formula  symmetry  system  method  remark  result
Sr2Cr2O7  P-1, No. 2  -  r2SCAN+U shifted to the HSE06 gap  -  refractive index in the long-wavelength limit 2.02; optical permittivity ε_opt 4.09; RI at 589 nm 2.20; Δn (long-wavelength limit) 0.050; birefringence at 589 nm 0.168; direct optical absorption onset E_onset at 1 μm⁻¹ 2.30 eV
Co5RhO8  R-3m  -  r2SCAN+U  -  hull distance 3 meV/atom; theoretical density 6.33 g/cm3
LaY4Pd5  P4/mmm, No. 123  -  r2SCAN meta-GGA  -  Fermi-level DOS projected onto La 5d orbitals (per eV per La atom) 1.08; Fermi-level DOS projected onto La 4f orbitals (per eV per La atom) 0.10; Fermi-level DOS projected onto Y 4d orbitals (per eV per Y atom) 0.66; Fermi-level DOS projected onto Pd 4d orbitals (per eV per Pd atom) 0.17
C15H12F2O2  P-1  -  r2SCAN + spin-orbit coupling  -  spin-orbit-induced spin splitting in the valence band 0.00 meV; linear spin-splitting coefficient for holes 0.00 eV Å; CB spin splitting 0.00 meV; spin-splitting parameter α of the conduction band 0.00 eV Å
La2Al3Sn3  Pmmm, No. 47  119Sn Mössbauer spectrum  r2SCAN meta-GGA  -  ⟨δ⟩ relative to CaSnO3 or SnO2 2.27 mm/s
RuIr3O8  Immm, No. 71  -  HSE06 hybrid DFT  -  size of the largest magnetic moment inside any ruthenium atomic sphere 1.00 Bohr magnetons; size of the largest magnetic moment inside any iridium atomic sphere 0.34 Bohr magnetons; size of the largest magnetic moment inside any oxygen atomic sphere 0.10 Bohr magnetons
Ba2AgIn  P4/mmm  -  r2SCAN meta-GGA  -  ρλ along the worst axis 56.0 ×10⁻¹⁶ Ω m²
Rb2OsCl5F  I4mm, No. 107  -  r2SCAN+rVV10 shifted to the HSE06 gap  -  calculated absorption onset relative to the band gap 1.16 eV; direct optical absorption onset E_onset at 10 μm⁻¹ 3.04 eV; 589 nm absorption coefficient due to k-conserving transitions 0.031 per μm; ideal solar cell efficiency for a 0.5 μm thick absorber with direct absorption only 3.1 %
PdCr2Ta4Se12  C2/m, No. 12  -  r2SCAN+rVV10  -  palladium 4d occupation number per atom 9.0; barycentre of the filled part of the Pd 4d band referenced to the Fermi energy -3.20 eV; chromium 3d occupation number per atom 4.9; barycentre of the filled part of the Cr 3d band referenced to the Fermi energy -2.24 eV; tantalum 5d occupation number per atom 3.8; selenium 4p occupation number per atom 4.4
MnGeTeO6  P312, No. 149  -  r2SCAN+U  -  magnitude of e²qQ/h at the Ge site 9.82 MHz; Ge NQR frequency ν_NQR (highest line) 1.64 MHz; zz component of the Te electric-field-gradient tensor in its principal axis system 4.36 ×10²¹ V/m²; EFG asymmetry (Te) 0.00; zz component of the O electric-field-gradient tensor in its principal axis system -11.2 ×10²¹ V/m²; EFG asymmetry (O) 0.75
C15H15NO2  P-1  -  r2SCAN+rVV10  -  C44 11.7 GPa; C55 8.4 GPa; C66 4.7 GPa; C14 2.5 GPa; C15 0.0 GPa; C16 -0.5 GPa
Nb2VB6  P6/mmm  -  r2SCAN meta-GGA  metallic, and in good metals electrons carry most of the heat  electronic thermal conductivity at room temperature from the Wiedemann–Franz law (PBEsol) 71 W/(m·K); Pugh's ductility index (B/G) 1.32; longitudinal speed of sound 9.66 km/s; transverse sound velocity 5.93 km/s; Debye-averaged speed of sound 6.55 km/s; T_Debye 946 K; theoretical minimum κ_L 2.8 W/(m·K)
RbBiMnI6  P312, No. 149  -  r2SCAN+U+rVV10  -  in-plane (ab) electron effective mass 1.2 mₑ; c-axis electron effective mass 0.94 mₑ
Pr2ZrSe5  Pnma  -  r2SCAN meta-GGA  -  formation energy per atom -1.99 eV atom⁻¹
CsCrVI6  P312, No. 149  -  r2SCAN+U+rVV10  -  volume per atom 43.1 Å³/atom
Pd5Ga2  Pnma, No. 62  -  r2SCAN meta-GGA  -  volume-normalised absorption cross-section of a small spherical particle in water over 400–700 nm 17 μm²/μm³; volume-normalised absorption cross-section of a small spherical particle in water over 700–1350 nm 4.0 μm²/μm³